Computed values

r²SCAN+rVV10 gives Ni2In3 (10-10)/Ca5P3O12F (11-20) a shortest interatomic distance across the interface of 2.03 Å and an interfacial dipole of 1.41 eV.